## (0 1 0)-oriented Ge1 Ir1 Pt1 Si1 surface (space group P21/m), film 5.4 angstroms in thickness
DFT (LDA) results
remark: doubtful: it includes the strain energy of another functional's geometry
surface energy: 2.17 J/m^2

## Cs2BrI (space group P4/mmm), (110) surface, 12.4 Å film
DFT-r2SCAN results
surface energy: 0.15 J/m^2

## (1 0 0)-oriented Ge1 Re2 Si1 surface (space group P21), film 9.6 angstroms in thickness
SevenNet-0 (machine-learned potential) results
surface energy: 1.13 J/m^2

## (1 1 0)-oriented Ga2 S1 Se1 surface (space group Pmn21), film 10.4 angstroms in thickness
DFT-PBEsol results
surface energy: 0.52 J/m^2

## (0 0 1)-oriented rock-salt hafnium nitride surface, film 11.3 angstroms in thickness
DFT-PBE results
surface energy: 1.42 J/m^2

## (0 0 1)-oriented Co1 Ge2 Pd1 surface (space group P21), film 4.9 angstroms in thickness
DFT (LDA) results
remark: doubtful: it includes the strain energy of another functional's geometry
surface energy: 1.19 J/m^2

## (0001)-oriented Mn1 Zn3 surface (space group P63/mmc), film 6.5 angstroms in thickness
PET-OMat-S (machine-learned potential) results
surface energy: 0.95 J/m^2

## (0 0 1)-oriented fcc gold surface, film 12.5 angstroms in thickness
DFT (LDA) results
remark: doubtful: it includes the strain energy of another functional's geometry
surface energy: 1.41 J/m^2
expt.: Au (Fm-3m): mean surface energy = 1.41 J/m² (at melting point, in vacuum, zero creep)

## (1 0 0)-oriented tetragonal strontium magnesium tungstate surface, film 8.3 angstroms in thickness
DFT-PBE results
remark: doubtful: it includes the strain energy of another functional's geometry
surface energy: 1.30 J/m^2

## (0 1 0)-oriented Al1 As1 Ga1 P1 surface (space group Cm), film 11.8 angstroms in thickness
DFT-r2SCAN results
surface energy: 0.87 J/m^2

## (1 0 0)-oriented B19 TiPt surface (space group Pmma), film 6.9 angstroms in thickness
DFT (LDA) results
remark: doubtful: it includes the strain energy of another functional's geometry
surface energy: 2.28 J/m^2

## zinc-blende ZnS (space group F-43m), (110) surface, 7.6 Å film
WC results
remark: doubtful: it includes the strain energy of another functional's geometry
surface energy: 0.50 J/m^2

## (1 0 0)-oriented FeB-type titanium monosilicide surface, film 13.1 angstroms in thickness
DFT-r2SCAN results
surface energy: 2.47 J/m^2

## (1 0 0)-oriented Ag1 As2 Ba1 Rh1 surface (space group I-4m2), film 8.9 angstroms in thickness
PET-MAD-S 1.6 (machine-learned potential) results
surface energy: 0.59 J/m^2

## (11-20)-oriented Cr1 Sb2 Ti1 surface (space group P-3m1), film 8.1 angstroms in thickness
PET-OMat-S (machine-learned potential) results
surface energy: 1.03 J/m^2

## (0 0 1)-oriented β-TaNO surface, film 7.7 angstroms in thickness
DFT-PBE results
surface energy: 1.57 J/m^2

## BaCl2 (barium chloride) (space group P-62m), (10-10)-oriented surface, film 20.8 angstroms in thickness
SevenNet-l3i5 (machine-learned potential) results
surface energy: 0.20 J/m^2

## (1 1 0)-oriented N2 Sc1 Y1 surface (space group P4/mmm), film 4.7 angstroms in thickness
PET-OMAD-S (machine-learned potential) results
surface energy: 1.04 J/m^2

## (11-20)-oriented Ga1 In1 N2 surface (space group R3m), film 8.5 angstroms in thickness
DFT-PBE results
surface energy: 1.24 J/m^2

## (11-20)-oriented Fe1 Ni1 surface (space group R-3m), film 7.4 angstroms in thickness
WC results
remark: doubtful: it includes the strain energy of another functional's geometry
surface energy: 2.61 J/m^2

## (1 0 0)-oriented Ga1 In2 N6 Sc3 surface (space group C2/m), film 4.8 angstroms in thickness
DFT-PBE results
surface energy: 1.84 J/m^2

## (11-20)-oriented Al3 As1 P2 surface (space group P3m1), film 5.9 angstroms in thickness
DFT (LDA) results
remark: doubtful: it includes the strain energy of another functional's geometry
surface energy: 1.07 J/m^2

## (1 1 0)-oriented Br1 Nb4 P1 surface (space group P4mm), film 9.5 angstroms in thickness
DFT-PBE results
surface energy: 1.03 J/m^2

## (1 0 0)-oriented P1 Sn1 Sr1 surface (space group P4/nmm), film 4.3 angstroms in thickness
PW91 results
remark: doubtful: it includes the strain energy of another functional's geometry
surface energy: 0.70 J/m^2